Simulation summary

* LaNiPt2 (C2/m, monoclinic): WC density of states within about 0.4 eV of the Fermi level 0.781 states/eV per atom, largest spin moment on one atom 0.001 μB
* Co2MgSn (P4/mmm, tetragonal), substitutional Ga on the Sn site, 1 out of 8: PBEsol+DMFT largest lasting moment of a d shell in the paramagnet 0.251 μB, largest instantaneous moment of a d shell 1.352 μB
* LaMgNO (Pca21, orthorhombic), substitutional Bi on the Mg site, 1 out of 8: PBEsol substitution energy 4.85 eV
* Ir2Pt (Cmcm), (010) surface, 11.6 Å film: HSE06 (remark: doubtful: it includes the strain energy of another functional's geometry) surface energy 2.42 J/m2